Computed values

compound; symmetry; theory; calculated band gap [eV]
2H-AlCuO2; P63/mmc; r2SCAN; 2.3
Mg2ZnO3; I4/mmm; HSE06; 4.3